crystal, case, functional, remark, log10 of the fraction of impinging molecules that react at 250 °C
"SiOCH model surface of methylated a-SiO2 (2.8 Si-CH3/nm², 1.4 OH/nm²)", "reaction O-H* + Ru(acac)3 → O-Ru(acac)2* + Hacac (Ru(acac)3 = tris(acetylacetonato)ruthenium) at a full inhibitor layer of (dimethylamino)trimethylsilane (bound by SiMe3(NMe2) + H* → SiC3H9* + C2H7N; 0.7 per nm²), A = 1.45 nm², P = 10 Pa", transition-state theory on optB88-vdW//r2SCAN+rVV10, not checked against measurements; an unconfirmed saddle; one patch of a glass that a learned potential made; the slab may have a lower form; with estimated vibrations, -12.5